Computed values

When FeRuN<sub>4</sub> (P2/m, No. 10) (superlattice with 1/1 periodicity) is calculated with DFT-LDA, the mean atomic volume is 7.9 Å3/atom.
We ran HSEsol on Ca<sub>2</sub>Pd<sub>2</sub>Ga (Fdd2, No. 43) and found that its calculated energy gap is 0.00 eV.
We ran MACE-MPA-0 (machine-learned potential) on HfZrNi2Si2Ge2 (Pmm2) (1 + 1 superlattice) and found that its formation energy from the elements is -0.60 eV/atom.
When a two-dimensional (2D) nanosheet of CaMgSbI (2L, θ = 180°, I atop I) is calculated with r²SCAN+D3(BJ), the conduction band minimum below the vacuum level is 3.56 eV.
We ran r2SCAN meta-GGA on CoPtNi (P-6m2, No. 187) and found that its near-Fermi-level density of states (DOS, window half-width ≈ 0.4 eV) is 0.975 states/eV per atom, its spin polarization near the Fermi level is -72.82 % and its largest on-site spin moment is 2.221 μ_B.
We ran DFT (PBEsol) on SrCaMgH<sub>6</sub> (P3m1, No. 156) (superlattice with 1/1 periodicity) and found that its bulk elastic modulus is 51 GPa.
We ran DFT (PBEsol) on TiCrMo<sub>2</sub>C<sub>2</sub>N<sub>2</sub> (P-3m1, No. 164) (superlattice with 2/2 periodicity) and found that its calculated energy gap is 0.00 eV.
We ran PET-MAD-S 1.6 (machine-learned potential) on Mg<sub>4</sub>Ta<sub>2</sub>Pd<sub>3</sub>Pt<sub>3</sub> (P4/mmm, No. 123) (superlattice with 1/1 periodicity) and found that its bulk elastic modulus is 123 GPa.
When Nb<sub>2</sub>Co<sub>4</sub>AlGa (P4/mmm, No. 123) (superlattice with 1/1 periodicity) is calculated with MS1, the mean atomic volume is 13.0 Å3/atom.
We ran WC on NbMo<sub>2</sub> (P-3m1, No. 164) and found that its near-Fermi-level density of states (DOS, window half-width ≈ 0.4 eV) is 0.561 states/eV per atom.
When GdInO<sub>3</sub> (P3m1, No. 156) (superlattice with 1/1 periodicity) is calculated with DFT (PBEsol), the formation energy from the elements is -2.51 eV/atom.
When LiTlBr<sub>2</sub>Cl<sub>2</sub> (P2<sub>1</sub>/m, No. 11) (superlattice with 2/2 periodicity) is calculated with rev-vdW-DF2, the mean atomic volume is 26.2 Å3/atom.
We ran DFT (PBEsol) on TiNbIr<sub>2</sub>SiGe (P3m1, No. 156) (superlattice with 1/1 periodicity) and found that its mean atomic volume is 14.7 Å3/atom.
We ran SCAN on ScInN<sub>2</sub> (P-42<sub>1</sub>m, No. 113) (superlattice with 2/2 periodicity) and found that its threshold energy for strong absorption (10 per micrometer) is 3.106 eV, its reflectance at 589 nm is 21.24 %, its index of refraction n for 589 nm light is 2.709, its imaginary refractive index (589 nm) is 0.012, its index of refraction n for 193 nm light is 2.300 and its imaginary refractive index (193 nm) is 1.899.
When HfMn<sub>2</sub>Co<sub>2</sub>Zn (Imm2, No. 44) (superlattice with 1/1 periodicity) is calculated with DFT (PBEsol) (remark: not the ground state), the bulk elastic modulus is 196 GPa.
When FeNi<sub>2</sub>W (P4/mmm, No. 123) is calculated with DFT-LDA, the near-Fermi-level density of states (DOS, window half-width ≈ 0.4 eV) is 0.752 states/eV per atom.
When TaTi (Pm-3m, No. 221) (superlattice with 1/1 periodicity) is calculated with WC, the near-Fermi-level density of states (DOS, window half-width ≈ 0.4 eV) is 1.815 states/eV per atom.
When MnCrB4 (P6/mmm) (2 + 2 superlattice) is calculated with LDA+SOC, the near-Fermi-level density of states (DOS, window half-width ≈ 0.4 eV) is 0.621 states/eV per atom, the largest on-site spin moment is 1.652 μ_B and the maximum magnitude of the site-projected orbital moment is 0.014 μ_B.
When Mg2Cd2SSe3 (Cm) is calculated with HSE06 hybrid DFT, the average distance from Cd to its 4 nearest neighbors is 2.626 Å.
When Fe4Pt6CoNi (P4/mmm) (1 + 1 superlattice) is calculated with r2SCAN meta-GGA, the formation energy from the elements is -0.27 eV/atom.
We ran r2SCAN meta-GGA on CaYSeS (P4/mmm, No. 123) (superlattice with 1/1 periodicity) and found that its mean atomic volume is 23.2 Å3/atom.
We ran BEEF-vdW on tetragonal BaO<sub>2</sub> and found that its conduction-band effective mass is 0.61 m_0.
When PtAlIn (P4/mmm) (2 + 2 superlattice) is calculated with HSE06 hybrid DFT, the bulk elastic modulus is 121 GPa.
We ran r²SCAN-L on A15 V<sub>3</sub>Ga (remark: doubtful: it includes the strain energy of another functional's geometry) and found that its formation energy from the elements is -0.18 eV/atom.